HISS run on oxygen vacancy (V_O) in the vicinity of the β-Ga2O3(-201)/amorphous SiO2 interface, layer: amorphous SiO2, distance from interface 1: 5.7 Å, bonded atoms: 2 Si (remark: one site in one model; a metastable level in HSE06; not converged with the cell's size; the same calculation in HSE06 missed its lab check) finished: ε(+2/+1) above the β-Ga2O3 valence band maximum = 3.46 eV